Simulation summary

When an ordered alloy formed by replacing 1 out of every 6 Ga atoms with Sc in GaN [P6$_{3}$mc] (B4 parent lattice, cell formula Ga$_{5}$ScN$_{6}$, cell symmetry P31m, total charge 0, tensile axis [0001], uniaxial stress conditions) is calculated with r²SCAN, the d(Ga–N) of the most stretched bond at tensile strain ε = 0% is 1.962 Å, the d(Ga–N) of the most stretched bond at tensile strain ε = 1% is 1.972 Å, the d(Ga–N) of the most stretched bond at tensile strain ε = 2.5% is 1.990 Å, the d(Ga–N) of the most stretched bond at tensile strain ε = 5% is 2.025 Å, the d(Ga–N) of the most stretched bond at tensile strain ε = 7.5% is 2.070 Å and the d(Ga–N) of the most stretched bond at tensile strain ε = 10% is 2.130 Å.